{"formula": "Ni", "case": "substitutional In, x_In = 12.5%", "xc": "RPBE", "density of states within about 0.4 eV of the Fermi energy [states/eV per atom]": 1.337, "spin polarisation near the Fermi level [%]": -53.29, "max. atomic spin moment ms [μB]": 0.686}
{"formula": "Mg8S3O5", "sg": "C2", "xc": "r2SCAN meta-GGA", "calculated energy gap [eV]": 2.0}